First-principles data

r2SCAN meta-GGA predicts that Ag5Ni3 [P2/m] has an average Ni-site bond length (first coordination sphere) of 2.660 Å. GGA-PBEsol gives Nb2CrMn3Ni6 [C2/m] (remark: doubtful) an average Ni-site bond length (first coordination sphere) of 2.661 Å. r2SCAN meta-GGA predicts that RuIrNi3Al5 [Cm] has an average Ni-site bond length (first coordination sphere) of 2.557 Å. r2SCAN meta-GGA gives NiSn [C2/m] an average Ni-site bond length (first coordination sphere) of 2.694 Å.